{"compound": "monoclinic CuAl", "space_group": "C2/m", "system": "Al randomly substituted for Cu, concentration 12% on the copper sublattice, 6.0 per 100 sites overall", "method": "GGA-PBEsol", "minimum interatomic distance r_min for Cu-Cu pairs [Å]": 2.49, "smallest separation between any copper atom and its nearest aluminum neighbour [Å]": 2.34, "minimum interatomic distance r_min for Al-Al pairs [Å]": 2.50}
{"compound": "cubic rhodium aluminide", "space_group": "Pm-3m", "system": "Cu randomly substituted for Al, concentration 6% on the aluminum sublattice, 2.8 per 100 sites overall", "method": "GGA-PBEsol", "minimum interatomic distance r_min for Cu-Cu pairs [Å]": 2.92, "smallest separation between any copper atom and its nearest aluminum neighbour [Å]": 2.91, "smallest separation between any copper atom and its nearest rhodium neighbour [Å]": 2.56, "minimum interatomic distance r_min for Al-Al pairs [Å]": 2.95, "smallest separation between any aluminum atom and its nearest rhodium neighbour [Å]": 2.51, "minimum interatomic distance r_min for Rh-Rh pairs [Å]": 2.94}